r2SCAN+D3(BJ)-ATM gives B_P (next to 3 Mo and 3 W) in MoP4TaW2 (P3m1, no. 156) (1 in 16) a substitution energy of 0.80 eV.
LDA predicts that Zn_Ge in CdGeP2 chalcopyrite (1 in 8) (remark: doubtful: it includes the strain energy of another functional's geometry) has a substitution energy of 1.13 eV.
PET-OMat-S (machine-learned potential) predicts that Ta substituting for Zr in ScZrRuFe (F-43m) (1 in 8) has a substitution energy of -0.15 eV.
HSE06 predicts that Ni_Co (site 2 of 4) in Co8NbTaW2 (P3m1, no. 156) (1 in 24) (remark: doubtful: it includes the strain energy of another functional's geometry) has a substitution energy of -0.47 eV.
PET-OMat-S (machine-learned potential) predicts that Sr_Ba in Ba2O6RuTi (I4/mmm, no. 139) (1 in 6) has a substitution energy of -0.27 eV.
r2SCAN+rVV10 predicts that Cu substituting for Ir (next to 8 Ir and 4 Ru) in RuIr3 (P4/mmm) (1 in 24) has a substitution energy of 0.74 eV.
r2SCAN predicts that O_N in BCaNRu (P4/nmm, no. 129) (1 in 8) has a substitution energy of -3.37 eV.
PBEsol gives Ag_Ni (14-fold site) in Al4Ni5Sc (P4/mmm, no. 123) (1 in 20) a substitution energy of 1.50 eV.
vdW-DF3-opt1 gives As substituting for Te (site 1 of 4) in TiMoTe4 (P-3m1) (1 in 24) a substitution energy of 0.75 eV.
WC predicts that Cd_Si in SiTa2 (I4/mcm, no. 140) (1 in 8) (remark: doubtful: it includes the strain energy of another functional's geometry) has a substitution energy of 3.64 eV.
r2SCAN predicts that Rh_Cu in chalcopyrite CuInTe2 (1 in 8) (remark: doubtful) has a substitution energy of 0.98 eV.
r2SCAN gives Ce_Ta in alpha-CTa2 (1 in 18) a substitution energy of 3.30 eV.
HSE06 gives Hf_Mg in B4 MgSe (1 in 24) (remark: doubtful: it includes the strain energy of another functional's geometry) a substitution energy of 3.08 eV.
SevenNet-0 (machine-learned potential) gives Hf substituting for Mo in Ti2MoPd (P4/mmm) (1 in 8) a substitution energy of 1.21 eV.
r2SCAN+rVV10 gives Ag_Cu in Br6CuMn (C2/m, no. 12) (1 in 4) (remark: doubtful) a substitution energy of 0.41 eV.
PET-OMat-S (machine-learned potential) predicts that Co substituting for Ge in hexagonal-diamond Ge (P63/mmc) (1 in 48) has a substitution energy of 1.73 eV.
r2SCAN+rVV10 predicts that Mn_Ru in Ba2LaO6Ru (P-1, no. 2) (1 in 4) (remark: not the ground state; doubtful: it includes the strain energy of another functional's geometry) has a substitution energy of -1.29 eV.
r2SCAN-L predicts that Te_W in O3W (P4/nmm, no. 129) (1 in 8) has a substitution energy of 6.00 eV.
HSE06 gives W_Sc in HfSbSc (P4/nmm, no. 129) (1 in 8) a substitution energy of 3.35 eV.
PET-MAD-S 1.6 (machine-learned potential) gives W_Al in Cr3Si-type AlMo3 (1 in 8) a substitution energy of 1.64 eV.
PBEsol gives Ag_Pd (4-fold site) in Pd3PtSi4Sr2 (C222, no. 21) (1 in 9) a substitution energy of 1.31 eV.
PET-MAD-S 1.6 (machine-learned potential) gives Br_Te (site 3 of 3) in Te6Zr5 (P-3m1, no. 164) (1 in 18) a substitution energy of 0.14 eV.
HSE06 gives Cl_O in OZr3 (R-3c, no. 167) (1 in 8) (remark: doubtful: it includes the strain energy of another functional's geometry) a substitution energy of 4.78 eV.
HSE06 predicts that Cl substituting for O (site 1 of 4) in KLa2TaO6 (C2/m) (1 in 24) has a substitution energy of 4.18 eV.
MACE-MPA-0 (machine-learned potential) predicts that Cd_Si in α-quartz O2Si (P3_221, no. 154) (1 in 18) has a substitution energy of 9.62 eV.
HSE06 predicts that Ga_Ge in Ge2MoSi4Ti2 (C222, no. 21) (1 in 8) has a substitution energy of 0.02 eV.
HSE06 gives Mo_Al in B2 AlIr (Pm-3m, no. 221) (1 in 16) a substitution energy of 3.86 eV.
r2SCAN predicts that As_Si (next to 1 Ge, 4 Si and 5 W) in GeSi5W3 (Fmm2, no. 42) (1 in 15) has a substitution energy of 1.28 eV.
r2SCAN+D3(BJ) gives P_S (site 2 of 3) in Al2Ga6S3Se5 (P3m1, no. 156) (1 in 9) a substitution energy of 1.97 eV.
PBEsol gives Si_Ge in Ag2GeTe4Zn (I-4, no. 82) (1 in 4) a substitution energy of -0.06 eV.
r2SCAN predicts that Ag_Cu in delafossite AlCuO2 (R-3m, no. 166) (1 in 16) has a substitution energy of 0.63 eV.
PET-OMat-S (machine-learned potential) gives Mn substituting for Ti in TiAl2 (P63/mmc) (1 in 12) a substitution energy of 1.63 eV.